First-principles data

| Crystal | Symmetry | Case | Method | Remark | Result |
|---|---|---|---|---|---|
| Cs2AgBiI6 (caesium silver bismuth iodide) | Fm-3m, no. 225 | - | PBE+D3(BJ) | - | formation energy -1.25 eV/atom |
| Zn4SeS3 | P-43m, no. 215 | - | Stillinger-Weber (force field) | - | energy of mixing from ZnS and ZnSe in the F-43m structure 11.78 meV/atom |
| In2AsBi | - | sheet | r2SCAN+rVV10 | doubtful | work function 4.32 eV |
| Cu3Ga | P63/mmc, no. 194 | (0001) slab, slab thickness = 6.4 Å | WC+SOC | - | density of states within about 0.2 eV of the Fermi level 0.436 states/eV per atom |